{"formula": "YSc3O6", "sg": "Ia-3", "case": "Co on Sc's site", "xc": "the study of a defect (r2SCAN, against HSE06's band edges)", "defect formation enthalpy at mid-gap E_F under the growth conditions most favourable to the defect [eV]": 0.72}
{"formula": "YZrO3", "sg": "C2", "case": "interstitial Cu", "xc": "the study of a defect (r2SCAN, against HSE06's band edges)", "defect formation enthalpy at mid-gap E_F under the growth conditions most favourable to the defect [eV]": 3.00, "formation energy of the interstitial with the Fermi level at midgap, referenced to the pure element [eV]": 2.73}
{"formula": "C₄O₄Ru", "sg": "No. 72", "case": "B_C defect", "xc": "the study of a defect (r2SCAN+rVV10, against HSE06's band edges, with one trapped carrier's self-interaction removed)", "defect formation enthalpy at mid-gap E_F under the growth conditions most favourable to the defect [eV]": 1.99}
{"formula": "Al₂Cu₂S₃Te", "sg": "No. 5", "case": "Clᵢ defect", "xc": "the study of a defect (r2SCAN, against HSE06's band edges)", "defect formation enthalpy at mid-gap E_F under the growth conditions most favourable to the defect [eV]": 2.71, "formation energy of the interstitial with the Fermi level at midgap, referenced to the pure element [eV]": 0.84}
{"formula": "zinc-blende CSi", "case": "Rh_Si defect", "xc": "the study of a defect (r2SCAN, against HSE06's band edges, with one trapped carrier's self-interaction removed)", "defect formation enthalpy at mid-gap E_F under the growth conditions most favourable to the defect [eV]": 4.22}
{"formula": "Ge₄S₃Se", "sg": "No. 2", "case": "Sn_Se defect", "xc": "the study of a defect (r2SCAN+rVV10, against HSE06's band edges)", "defect formation enthalpy at mid-gap E_F under the growth conditions most favourable to the defect [eV]": 2.22}
{"formula": "AlO₄Ta", "sg": "No. 12", "case": "Cuᵢ defect", "xc": "the study of a defect (r2SCAN, against HSE06's band edges)", "defect formation enthalpy at mid-gap E_F under the growth conditions most favourable to the defect [eV]": 1.21, "formation energy of the interstitial with the Fermi level at midgap, referenced to the pure element [eV]": 1.21}
{"formula": "polar orthorhombic O₂Zr", "case": "Mg_Zr defect", "xc": "the study of a defect (r2SCAN, against HSE06's band edges)", "defect formation enthalpy at mid-gap E_F under the growth conditions most favourable to the defect [eV]": 0.10}
{"formula": "MgTe", "sg": "F-43m", "case": "interstitial C", "xc": "the study of a defect (r2SCAN+rVV10, against HSE06's band edges)", "defect formation enthalpy at mid-gap E_F under the growth conditions most favourable to the defect [eV]": 5.16, "formation energy of the interstitial with the Fermi level at midgap, referenced to the pure element [eV]": 5.16}
{"formula": "Al₄O₇Sn", "sg": "No. 31", "case": "Cu_Sn defect", "xc": "the study of a defect (r2SCAN, against HSE06's band edges)", "defect formation enthalpy at mid-gap E_F under the growth conditions most favourable to the defect [eV]": 2.01}
{"formula": "NaNd₅Se₈", "sg": "No. 82", "case": "As_Se defect", "xc": "the study of a defect (r2SCAN+rVV10, against HSE06's band edges)", "defect formation enthalpy at mid-gap E_F under the growth conditions most favourable to the defect [eV]": 0.90}
{"formula": "BaBi2O6", "sg": "P-31m", "case": "Li on Bi's site", "xc": "the study of a defect (r2SCAN, against HSE06's band edges)", "defect formation enthalpy at mid-gap E_F under the growth conditions most favourable to the defect [eV]": 2.71}
{"formula": "K2Zn2O3", "sg": "P21/c", "case": "interstitial Co", "xc": "the study of a defect (r2SCAN, against HSE06's band edges)", "defect formation enthalpy at mid-gap E_F under the growth conditions most favourable to the defect [eV]": 2.35, "formation energy of the interstitial with the Fermi level at midgap, referenced to the pure element [eV]": 2.35}
{"formula": "Cd3ZnTe4", "sg": "I-42m", "case": "As on Te's site", "xc": "the study of a defect (r2SCAN+rVV10, against HSE06's band edges)", "defect formation enthalpy at mid-gap E_F under the growth conditions most favourable to the defect [eV]": 0.37, "defect formation energy at mid-gap on the lowest-energy site under the most favorable growth conditions [eV]": 0.37}
{"formula": "Mg2SnGeP4", "sg": "I-4", "case": "V on Ge's site", "xc": "the study of a defect (r2SCAN, against HSE06's band edges)", "defect formation enthalpy at mid-gap E_F under the growth conditions most favourable to the defect [eV]": 1.69, "defect formation energy at mid-gap on the lowest-energy site under the most favorable growth conditions [eV]": 1.69}
{"formula": "CdSSe₄Zn₄", "sg": "No. 44", "case": "Cu_Cd defect", "xc": "the study of a defect (r2SCAN, against HSE06's band edges, with one trapped carrier's self-interaction removed)", "defect formation enthalpy at mid-gap E_F under the growth conditions most favourable to the defect [eV]": 0.19}
{"formula": "O₄SiZn₂-IV", "case": "Al_Si defect", "xc": "the study of a defect (r2SCAN, against HSE06's band edges, with one trapped carrier's self-interaction removed)", "defect formation enthalpy at mid-gap E_F under the growth conditions most favourable to the defect [eV]": 1.60}
{"formula": "CsNaO₃Ti", "sg": "No. 63", "case": "Hᵢ defect", "xc": "the study of a defect (r2SCAN, against HSE06's band edges)", "defect formation enthalpy at mid-gap E_F under the growth conditions most favourable to the defect [eV]": 0.96}
{"formula": "NASICON-type BaO₂₄P₆Ti₄", "case": "Sb_Ti defect", "xc": "the study of a defect (r2SCAN, against HSE06's band edges, with one trapped carrier's self-interaction removed)", "defect formation enthalpy at mid-gap E_F under the growth conditions most favourable to the defect [eV]": -0.60}
{"formula": "S₃Sb₈Se₉", "sg": "No. 2", "case": "P_S defect", "xc": "the study of a defect (r2SCAN+rVV10, against HSE06's band edges)", "defect formation enthalpy at mid-gap E_F under the growth conditions most favourable to the defect [eV]": 0.62}
{"formula": "Ca₃MgO₄", "sg": "No. 65", "case": "Mnᵢ defect", "xc": "the study of a defect (r2SCAN, against HSE06's band edges)", "defect formation enthalpy at mid-gap E_F under the growth conditions most favourable to the defect [eV]": 2.38, "formation energy of the interstitial with the Fermi level at midgap, referenced to the pure element [eV]": 2.38}
{"formula": "Si2ON2", "sg": "Cmc21", "case": "Sb on Si's site", "xc": "the study of a defect (r2SCAN, against HSE06's band edges, with one trapped carrier's self-interaction removed)", "defect formation enthalpy at mid-gap E_F under the growth conditions most favourable to the defect [eV]": 4.92}
{"formula": "Ge₂O₆Sn", "sg": "No. 15", "case": "Fᵢ defect", "xc": "the study of a defect (r2SCAN, against HSE06's band edges)", "defect formation enthalpy at mid-gap E_F under the growth conditions most favourable to the defect [eV]": 2.02, "formation energy of the interstitial with the Fermi level at midgap, referenced to the pure element [eV]": -0.40}
{"formula": "CdP₄Si₂Zn", "sg": "No. 82", "case": "Coᵢ defect", "xc": "the study of a defect (r2SCAN, against HSE06's band edges)", "defect formation enthalpy at mid-gap E_F under the growth conditions most favourable to the defect [eV]": 2.42, "formation energy of the interstitial with the Fermi level at midgap, referenced to the pure element [eV]": 1.72}
{"formula": "chalcopyrite AgAlTe₂", "case": "Be_Al defect", "xc": "the study of a defect (r2SCAN+rVV10, against HSE06's band edges)", "defect formation enthalpy at mid-gap E_F under the growth conditions most favourable to the defect [eV]": -0.14}
{"formula": "AsBePSn", "sg": "No. 9", "case": "Ti_Sn defect", "xc": "the study of a defect (r2SCAN, against HSE06's band edges)", "defect formation enthalpy at mid-gap E_F under the growth conditions most favourable to the defect [eV]": 1.80}
{"formula": "CuGaTeSe", "sg": "I212121", "case": "Ti on Ga's site", "xc": "the study of a defect (r2SCAN+rVV10, against HSE06's band edges)", "defect formation enthalpy at mid-gap E_F under the growth conditions most favourable to the defect [eV]": 1.22}
{"formula": "Cu3PSe2S2", "sg": "Pmn21", "case": "Si on P's site", "xc": "the study of a defect (r2SCAN, against HSE06's band edges)", "defect formation enthalpy at mid-gap E_F under the growth conditions most favourable to the defect [eV]": -0.21}
{"formula": "TlI-type SSn", "case": "Nᵢ defect", "xc": "the study of a defect (r2SCAN+rVV10, against HSE06's band edges)", "defect formation enthalpy at mid-gap E_F under the growth conditions most favourable to the defect [eV]": 2.47, "formation energy of the interstitial with the Fermi level at midgap, referenced to the pure element [eV]": 1.44}
{"formula": "MgO₄Zn₃", "sg": "No. 8", "case": "Ga_Zn defect", "xc": "the study of a defect (r2SCAN, against HSE06's band edges)", "defect formation enthalpy at mid-gap E_F under the growth conditions most favourable to the defect [eV]": -1.16}
{"formula": "Mg2GeO4", "sg": "Pnma", "case": "Mg vacancy", "xc": "the study of a defect (r2SCAN, against HSE06's band edges, with one trapped carrier's self-interaction removed)", "defect formation enthalpy at mid-gap E_F under the growth conditions most favourable to the defect [eV]": 2.83}
{"formula": "InGeSe3", "sg": "P-31m", "case": "interstitial Mg", "xc": "the study of a defect (r2SCAN+rVV10, against HSE06's band edges)", "defect formation enthalpy at mid-gap E_F under the growth conditions most favourable to the defect [eV]": 0.15, "formation energy of the interstitial with the Fermi level at midgap, referenced to the pure element [eV]": -2.22}